Calculated properties

MACE-MPA-0 (machine-learned potential) run on FeCo4AgGa2 (P4/mmm) finished: min. optical phonon freq. at Γ (imag. as negative) = 91.68 1/cm